compound & space group & case & theory & result \\
\hline
orthorhombic rubidium triiodoplumbate (RbPbI$_{3}$) & Pnma & - & r2SCAN+rVV10 & density ρ 5.28 g/cc; signed distance to the hull of all other phases (positive above) -15 meV/atom; cohesive energy 2.81 eV/atom \\
Ir/Pd/Au(111) under +2% strain at 400 °C and 100 Pa & - & - & PBE & activation energy for O + H 1.31 eV; OH + H reaction barrier 0.83 eV \\
MgAl2Se2S2 & R-3m & - & r2SCAN+rVV10 & mean atomic volume 20 Å^3/atom \\
tetragonal caesium azide & - & (001) slab & r2SCAN+rVV10 & γ$_{surf}$ 0.3 J m⁻² \\
monoclinic Mo$_{2}$SbSe$_{2}$ & P2$_{1}$/m & - & r²SCAN & magnetization M 0.0 μ_B/atom \\
10^19.1 cm⁻³ B-doped Si after growth at 1150 °C in 10^−2.5 bar of hydrogen followed by an anneal at 400 °C & - & - & r2SCAN & log₁₀(p/cm⁻³) 19.10; common logarithm of the solubility per cubic centimeter 20.08; dopant chemical potential relative to saturation -0.360 eV \\
orthorhombic ZnBaCl$_{4}$ & Pnna & - & r2SCAN+rVV10 & enthalpy of formation -2.2 eV/atom \\
orthorhombic Y$_{2}$CaSe$_{4}$ & Imma & - & r²SCAN & theoretical direct band gap 1.47 eV \\
monoclinic Lu$_{3}$La$_{3}$Se$_{7}$S$_{2}$ & P2$_{1}$/m & - & r²SCAN & density ρ 6.53 g/cc; signed distance to the hull of all other phases (positive above) 32 meV/atom; cohesive energy 5.49 eV/atom \\
Au/Pd(100) (T = 342 K, F = 0.05 ML/s) & - & - & PBE barriers and bonds in kinetic Monte Carlo & log10 island density (cm^-2) 12.44; fraction of the seed layer still exposed at 1 ML 2.92 % \\
Cu2Sb-type manganese aluminum germanide & - & H at an interstitial site & r²SCAN & H–host binding energy for a single guest atom -0.92 eV; lattice volume expansion due to a single hydrogen interstitial 7.7 Å^3; ΔM$_{tot}$ of the cell on adding one H atom 1.25 μ_B \\
tetragonal AuHf$_{2}$ & I4/mmm & (001) slab & r2SCAN+rVV10 & γ$_{surf}$ 1.9 J m⁻² \\
rhombohedral ScZn$_{2}$CuS$_{4}$ & R3m & - & r²SCAN & enthalpy of formation -1.2 eV/atom \\
tetragonal Al$_{4}$La & I4/mmm & - & r²SCAN & magnetization M 0.0 μ_B/atom \\
HfMo2 & Fd-3m & - & PBE & magnetization M 0.0 μ_B/atom \\
C14 Os$_{2}$Sc & - & - & r²SCAN & mean atomic volume 17 Å^3/atom \\